Simulation summary

Within r²SCAN, BaSn2O3 (C2/c) (+1.5% shear strain between [001] and [010]) is found to have an average nearest-neighbor distance of 2.161 Å, a shortest center-to-vertex distance in the Ba coordination polyhedron of 2.628 Å and a longest Ba bond length in the first coordination shell of 2.712 Å.
cubic Zr-Hf-Zn compound ZrHfZn₄ (F-43m, no. 216) (lattice parameters set to ZrTiZn₄ values) was studied in r²SCAN, where its average nearest-neighbor distance equals 2.699 Å and its mean distance between the hafnium site and the 16 closest atoms equals 3.027 Å.